DFT results

Within a mean-field microkinetic model on rev-vdW-DF2 (worse than guessing on published processes), thermal ALD of Ru on Ru(0001) from Ru(acac)2(CO)2, then NH3 (doses: 10 Pa for 2 s then 100 Pa for 10 s, with 5 s purges, acac: acetylacetonate) (remark: this model missed its lab check; the model has no sink for the precursor's carbon, so any that stays limits growth; no growth of Ru, with solid C favoured; that may be false, as this functional puts deposition too far uphill) is found to have a net per-cycle Ru growth at 100 °C of 0.00 atoms/nm², a net per-cycle Ru growth at 200 °C of 0.00 atoms/nm² and a net per-cycle Ru growth at 300 °C of 0.049 atoms/nm².
Within a mean-field microkinetic model on r2SCAN+rVV10//rev-vdW-DF2 (worse than guessing on published processes), thermal ALD of RuSi on Ru/Si-terminated CsCl-type RuSi(110) from Ru(dmbd)(CO)3, then Si3H8 (doses: 10 Pa for 2 s then 100 Pa for 10 s, with 5 s purges, dmbd: 2,3-dimethylbutadiene) (remark: this model missed its lab check; growth from the precursor alone may be false; the model has no sink for the precursor's carbon, so any that stays limits growth; self-limited growth, off the film's composition, with solid C favoured) is found to have a net per-cycle Ru growth at 400 °C of 1.1 atoms/nm² and a net per-cycle Si growth at 400 °C of 1.6 atoms/nm².